## a-InGaZnO₄ cooled at a rate of 270 × 10¹² K/s, O atom (bonded to 2 In and 2 Zn; 2.77 Å from the defect) at an O vacancy holding one H (charge -1; as H on metal; the missing O was bonded to 2 In, 1 Ga and 1 Zn; nearest metals Zn at 1.8 Å, In at 1.8 Å, Ga at 1.9 Å, In at 2.7 Å and Ga at 3.3 Å)
LAK on r2SCAN geometries results
remark: such values missed their lab check; a learned potential made the glass; it may ionize in a larger cell; metals trap two of the electrons, and in HSE06 such forms are almost never as stable as charge +1; includes a lasting rearrangement of the glass
¹⁷O quadrupolar coupling constant C_Q: -3.66 MHz